DFT results

| Formula | Symmetry | System | measured | Theory | Result |
|---|---|---|---|---|---|
| InBN2 | P3m1 | - | - | PBE | mean electron mass 0.18 electron masses |
| CdI2-type MgI2 | - | - | - | PBE+D3(BJ) | lowest optical phonon at the zone centre (negative if imaginary) 66.56 cm⁻¹; mean electronic relative permittivity 4.385 |
| NbFeSe4 | P-6m2, No. 187 | - | - | rev-vdW-DF2 | energy of formation -0.6 eV per atom |
| Pt2FeMo | Pmmm, No. 47 | - | - | WC | net moment 0.0 μB per atom |
| ZrSeTe | - | two-dimensional structure | - | vdW-DF-cx | density of states within about 0.2 eV of the Fermi level 0.226 states/eV per atom |
| TiNbSi2 | Immm | - | - | PET-OMat-S (machine-learned potential) | bulk modulus 152 GPa |
| η-Fe5Si3 | - | - | saturation moment per atom 0.606 μB (D8_8 (Mn5Si3 type), 0 K) | r2SCAN+rVV10 | net moment 1.2 μB per atom |
| geversite (PtSb2) | - | - | - | PBE | density of states within about 0.4 eV of the Fermi level 0.174 states/eV per atom |